Computed values

r²SCAN run on amorphous InGaZnO4 of low density (5.53 g/cm³), Ga atom (bonded to 4 O; 3.96 Å from the defect) at an O vacancy holding one H (charge -1; as H on metal; the missing O was bonded to 3 In and 1 Zn; nearest metals In at 1.7 Å, Zn at 2.0 Å, In at 2.5 Å, In at 2.7 Å and In at 2.8 Å) (remark: such values missed their lab check; a learned potential made the glass; it may ionize in a larger cell; metals trap two of the electrons, and in HSE06 such forms are almost never as stable as charge +1; the sign means little, as η is near 1) finished: C_Q (e²qQ/h) of ⁷¹Ga = 18.3 MHz, ηQ = 0.95
HSE06 on r2SCAN geometries run on amorphous Ga2O3, Ga atom (bonded to 5 O; 3.71 Å from the defect) at an O vacancy holding one H (charge -1; as H on metal; the missing O was bonded to 4 Ga; nearest metals Ga at 1.2 Å, Ga at 1.5 Å, Ga at 3.2 Å, Ga at 3.4 Å and Ga at 3.4 Å) (remark: such values missed their lab check; a learned potential made the glass; metals trap two of the electrons, and in HSE06 such forms are almost never as stable as charge +1) finished: C_Q (e²qQ/h) of ⁷¹Ga = 7.4 MHz